1. tetragonal GaAl3P2Sb2 (No. 115): DFT-PBE volume 25 Å³/atom